the reaction Co(iPr-dad)* → Co(CH3CH(CH3)NCHCNCH(CH3)CH3)* + H* on Si-terminated CoSi2(111) (iPr-dad: 1,4-diisopropyl-1,4-diazabutadiene) was studied in rev-vdW-DF2 (remark: this method missed its lab check; the barrier may be too low, as DFT didn't follow the whole path), where its activation barrier from the adsorbed reactant equals 1.00 eV.

Within LAK on r2SCAN geometries, an O atom (bonded to 2 In, 1 Ga and 1 Zn; 2.02 Å from the defect) at interstitial H (charge -1; as a hydroxyl; nearest metals Ga at 2.4 Å, Zn at 2.5 Å, Ga at 2.6 Å, Zn at 2.6 Å and Zn at 3.0 Å) in low-density a-InGaZnO4 model with ρ = 5.24 g·cm⁻³ (remark: such values missed their lab check; a learned potential made the glass; metals trap two of the electrons, and in HSE06 such forms are almost never as stable as charge +1; includes a lasting rearrangement of the glass) is found to have a quadrupole coupling C_Q of ¹⁷O of -3.07 MHz.

the surface reaction AlH(CH3)2(ads) → Al(CH3)2(ads) + H(ads) on Al3Sc(111) (Al/Sc termination, Al precoverage 16.4 nm⁻²) (cell cross-section 1.16 nm^2) was studied in rev-vdW-DF2 (remark: this method puts whole depositions too far uphill; the surface itself rearranges; the layer rearranges into a lower form than its reference; an adsorbed state may be short-lived), where its reaction energy (each species adsorbed separately) equals 0.19 eV.

The reaction N-Hf(NH2)2(NMe2)* + NH3 → N-Hf(NH2)3* + HNMe2 (co-reactant's ligand exchange; following N-H* + Hf(NMe2)4 → N-Hf(NMe2)3* + HNMe2 and then N-Hf(NMe2)3* + NH3 → N-Hf(NH2)(NMe2)2* + HNMe2 and then N-Hf(NH2)(NMe2)2* + NH3 → N-Hf(NH2)2(NMe2)* + HNMe2; the grafted Hf is bonded to one N, one NH and one NH2 of the surface) on β-Si3N4(0001) surface with 6.0 NH2/nm² and 6.0 NH/nm² (periodic surface cell, 1.50 nm²) was studied in rev-vdW-DF2//r2SCAN+rVV10 (remark: r2SCAN+rVV10 missed its lab check on barriers), where its activation barrier (from the adsorbed state) equals 0.83 eV, its transition-state energy (relative to the separated reactants) equals 0.14 eV, its reverse barrier (from the adsorbed products) equals 0.53 eV and its overall barrier (largest rise from any state to a later one, desorption included) equals 0.91 eV.